Calculations on Mn₂GeO₆ (#136) with r2SCAN+U yield a net magnetic moment of 0.0 μB per atom. Calculations on Hf2SnO6 (P42/mnm) with HSE06 hybrid DFT yield a net magnetic moment of 0.0 μB per atom. With r2SCAN+U, we obtain for V₆Ir₅AlO₂₄ (#12) a net magnetic moment of 0.0 μB per atom. Calculations on NiLiGe (#129) with DFT (PBEsol) yield a net magnetic moment of 0.0 μB per atom. Calculations on RuSnYO₆ (#33) with r2SCAN meta-GGA yield a net magnetic moment of 0.0 μB per atom. Calculations on In₂La₅Ba (#123) with DFT (PBEsol) yield a net magnetic moment of 0.0 μB per atom. With r2SCAN+rVV10, we obtain for ordered ZrSe₁.₅S₁.₅ (#6) a net magnetic moment of 0.0 μB per atom. Calculations on BaNaN (#198) with r2SCAN meta-GGA yield a net magnetic moment of 0.0 μB per atom. Calculations on Li3CdZn2In3As3P3 (Pmm2) with r2SCAN meta-GGA yield a net magnetic moment of 0.0 μB per atom. With r2SCAN meta-GGA, we obtain for Zr₂HfGeO₈ (#121) a net magnetic moment of 0.0 μB per atom. Calculations on SnTi₃O₇ (#11) with HSE06 hybrid DFT yield a net magnetic moment of 0.0 μB per atom. Calculations on Pd₂BaSb₂ (#129) with r2SCAN meta-GGA yield a net magnetic moment of 0.0 μB per atom. With PBE0, we obtain for Ti₂ScKO₆ (#148) a net magnetic moment of 0.0 μB per atom. With r2SCAN meta-GGA, we obtain for Co₇Ge (#225) a net magnetic moment of 1.5 μB per atom. With r2SCAN+rVV10, we obtain for Bi₄As₃Te (#6) a net magnetic moment of 0.0 μB per atom. With r2SCANh, we obtain for Sn₂TiPb₄TeO₁₃ (#4) a net magnetic moment of 0.0 μB per atom. With r2SCAN+rVV10, we obtain for ZrHg₂Te₂ (#160) a net magnetic moment of 0.0 μB per atom. Calculations on Bi₃TeO₉B (#173) with HSE06 hybrid DFT yield a net magnetic moment of 0.0 μB per atom. With r2SCAN+rVV10, we obtain for ZrNbWO₁₀As (#77) a net magnetic moment of 0.0 μB per atom. Calculations on Ba5Ca2Rh3 (Cmc21) with r2SCAN meta-GGA yield a net magnetic moment of 0.0 μB per atom. Calculations on PHF4 (Cmcm) with r2SCAN+rVV10 yield a net magnetic moment of 0.0 μB per atom. With r2SCAN meta-GGA, we obtain for MgSc₆B₈N₃ (#164) a net magnetic moment of 0.0 μB per atom. With r2SCAN meta-GGA, we obtain for ScGdK₂S₄ (#10) (remark: the magnetic order is undecided) a net magnetic moment of 0.9 μB per atom. With r2SCAN+rVV10, we obtain for Ba₉O₈ (#139) a net magnetic moment of 0.0 μB per atom.